Computed values

With PBE+D3(BJ), we obtain for SnSe2 in Ibam (+1.5% uniaxial strain along [100]) an E_strained − E_unstrained of 0.166 meV/atom and an axial stress under uniaxial loading (tensile positive) of 0.130 GPa.